Computed values

At the r2SCAN level, the Ca-Rh-Co compound Ca2Rh3Co (space group R-3m, no. 166) shows a lowest zone-center optical phonon frequency (negative if imaginary) of 90.55 1/cm.